HSE06+BSE gives orthorhombic tridymite (SiO2) (C2221) (-2% biaxial strain in the (100) plane) a binding energy Eb of the lowest-energy direct exciton of 1.322 eV and a refractive index at λ = 589 nm from the Bethe–Salpeter equation of 1.557. In experiments on unstrained SiO2 (quartz, P3121), the refractive index is 1.543 (single crystal, at 755 nm). In experiments on unstrained SiO2 (α-quartz, P3121), the exciton binding energy is 0.6 eV (single crystal, approximate, absorption edge minus first exciton peak).
r2SCAN+D3(BJ) gives IBr₃ (No. 2) (pressure: 2 GPa) a V/N of 31.0 Å³ per atom.
DFT (r2SCAN) gives Y₂ZrP₃ (No. 139) ((001) in-plane biaxial strain of +1%) a DOS near EF (about ±0.2 eV) of 0.258 states/eV per atom, an E_strained − E_unstrained of 3.523 meV per atom and an average in-plane stress (σxx + σyy)/2 (tensile > 0) of 2.592 GPa.
DFT-PBEsol predicts that lithium aluminum disulfide (No. 115) has a V/N of 19.3 Å³ per atom.
hybrid DFT (HSE06) gives K₃Ag₃Bi₂ (No. 166) a me* of 0.25 m_e.
DFT-PBEsol predicts that Si2Se3O (C2) has a V/N of 23.1 Å³ per atom.
DFT (r2SCAN) gives SrPb₅Te₆ (No. 12) an a of 8.049 angstrom, a lattice parameter b of 13.94 angstrom, a cell parameter along the c axis of 8.046 angstrom, a volumetric mass density of 7.372 g/cm³, a mean distance to the closest neighbouring atom of 3.262 angstrom and a conventional unit cell angle β of 109.5 deg.
r2SCANh gives MgBe₂As₂ (No. 164) a calculated minimum direct energy gap of 3.430 eV.
hybrid DFT (HSE06) gives ordered CaIn₁.₅Ga₀.₅Te₄ (No. 6) ((010) plane strained biaxially by +3.6%, remaining dimensions unchanged) a lowest optical-branch frequency at the BZ center (negative for an imaginary mode) of 22.44 cm⁻¹.
DFT (r2SCAN) predicts that CaMgGe (P4/nmm) has a lowest optical-branch frequency at the BZ center (negative for an imaginary mode) of 112.7 cm⁻¹.
hybrid DFT (HSE06) gives ordered Sc₀.₅Ga₀.₅N (No. 26) a calculated minimum direct energy gap of 3.736 eV.
SevenNet-0 (machine-learned potential) predicts that Cu₂InScSe₃S (No. 1) has a lowest optical-branch frequency at the BZ center (negative for an imaginary mode) of 49.01 cm⁻¹.
DFT (r2SCAN) gives Ca2Cd2AsS2Cl (Imm2) a me* of 0.21 m_e.
vdW-DF3-opt2 predicts that SrZn₂In (No. 216) (at the lattice parameters of SrMg₂In) (remark: doubtful) has a mean Fermi velocity ⟨vF⟩ of 7.385 10⁵ m/s.
DFT (r2SCAN) gives B₃NP₂ (No. 44) a me* of 0.36 m_e.
r2SCAN+D3(BJ) gives ordered In₀.₂₅Ga₀.₇₅Te₀.₇₅S₀.₂₅ (No. 156) ((0001) plane strained biaxially by +2%, remaining dimensions unchanged) a mean distance to the closest neighbouring atom of 2.585 angstrom, a min. S–1NN distance of 2.582 angstrom and a maximum first-shell bond length around sulfur of 2.582 angstrom.
DFT (r2SCAN) predicts that HfSn3Zr4P2 (Fmmm) has a lowest optical-branch frequency at the BZ center (negative for an imaginary mode) of -158.7 cm⁻¹.
PBE0 gives Ga4As3Bi (Amm2) a V/N of 25.0 Å³ per atom.
hybrid DFT (HSE06) gives Ca₂O₂Cl₃ (No. 12) (uniaxial strain ∥ [100]: -1%) a DOS near EF (about ±0.2 eV) of 0.302 states/eV per atom.
r2SCAN+D4 gives SrZnAl2O5 (C2) a lowest optical-branch frequency at the BZ center (negative for an imaginary mode) of 31.44 cm⁻¹, a mean electronic dielectric constant ε∞ of 3.320 and a directionally averaged long-wavelength refractive index of 1.822.
DFT-PBEsol predicts that MgPt₂Si₂ (No. 12) has a lowest optical-branch frequency at the BZ center (negative for an imaginary mode) of 99.52 cm⁻¹, a λ of 0.398 and a conduction-electron mean free path at room temperature of 8.658 nm.
DFT-PBEsol gives inverse perovskite Er₃InN (remark: doubtful) a DOS near EF (about ±0.2 eV) of 2.641 states/eV per atom.
DFT-PBEsol gives ordered In₀.₂₅Al₀.₇₅As₀.₂₅Sb₀.₇₅ (No. 8) ((001) in-plane biaxial strain of +2%) a lowest optical-branch frequency at the BZ center (negative for an imaginary mode) of 39.28 cm⁻¹.
DFT-PBEsol gives InBiO₂ (No. 194) a V/N of 16.7 Å³ per atom.